Calculated properties

Calculations on Sr3AuN (Pm-3m, #221) with PET-OMAD-S (machine-learned potential) yield an atomic volume of 26.5 A^3/atom. With HSE06+BSE, we obtain for LuAlWO$_{6}$ (P312) (lattice parameters set to LaAlWO$_{6}$ values) (remark: doubtful) a binding energy E$_{b}$ of the lowest-energy direct exciton of 1.042 eV, an energy of the lowest optically active exciton of 3.766 eV and a refractive index at 589 nm including excitonic effects of 2.218.